Simulation summary

IrSi (space group No. 62), point defect Ir$_\text{i}$ / r2SCAN (remark: this method missed its lab check on diffusion in compounds; the perfect crystal would probably distort at 0 K; a lower path may exist; the crystal distorts easily, so it may depend on the cell) / activation energy for migration along [100] 2.18 eV / migration barrier along c 2.18 eV
ScAl$_3$ (space group No. 221), isolated 0.61 nm thick (100) slab, 3 atomic layers, both faces Al-terminated, with 6 Cl atoms/nm² adsorbed in an ordered layer on the top face, 300 K, current along [011] / r2SCAN (remark: not checked against measurements) / ballistic-limit G/W (chemical potential shift Δμ = -0.2 eV) 4.20 G₀/nm / ballistic-limit G/W (chemical potential shift Δμ = -0.1 eV) 4.26 G₀/nm / ballistic-limit G/W (chemical potential shift Δμ = +0.1 eV) 4.67 G₀/nm / ballistic-limit G/W (chemical potential shift Δμ = +0.2 eV) 4.46 G₀/nm
theta-Al$_2$O$_3$ (space group No. 12), point defect V$_\text{O}$, in its lowest form at each charge / HSE06 (remark: not checked against measurements) / E(0/1-) - E$_{VBM}$ 6.52 eV / linear pressure coefficient of ε(0/-1) − E$_{VBM}$ 18 meV/GPa / pressure dependence of the (0/-1) level depth below E$_C$, d(E$_C$ − E$_T$)/dP 27 meV/GPa
amorphous InGaZnO4 of low density (5.53 g/cm³), Ga atom (bonded to 4 O; 2.77 Å from the defect) at interstitial H (charge +1; as a hydroxyl; nearest metals Ga at 2.4 Å, In at 2.7 Å, Ga at 2.8 Å, Zn at 2.9 Å and In at 3.5 Å) / r2SCAN (remark: such values missed their lab check; a learned potential made the glass) / C_Q(⁷¹Ga) 13.4 MHz / asymmetry η$_Q$ of the quadrupole coupling tensor 0.58